Computed values

amorphous oxide of In and Ga in the atomic ratio 1:2, O atom (bonded to 2 In and 2 Ga; 3.41 Å from the defect) at an O vacancy (charge 0; the missing O was bonded to 1 In and 2 Ga; nearest metals Ga at 1.6 Å, Ga at 1.8 Å, In at 2.2 Å, Ga at 3.2 Å and Ga at 3.5 Å) / DFT (r2SCAN) (remark: not checked against measurements; a learned potential made the glass; with the core hole its sign may differ) / initial-state O 1s binding-energy shift (relative to its element's mean in the defect-free film) 0.52 eV / initial-state O 1s binding-energy shift (relative to the same atom without the defect) 0.16 eV